Computed values

Cl_Cu at the (112)[1-10] symmetric tilt grain boundary in θ-CuAl2, on a Cu site at a distance of 0.7 Å from the grain boundary plane, 1 solute atom per 0.83 nm² of boundary by r2SCAN (remark: not checked against measurements; the solute relaxes over 1 Å off that site) -> energy change on moving the solute from a substitutional site in bulk CuAl2 to the segregation site -0.81 eV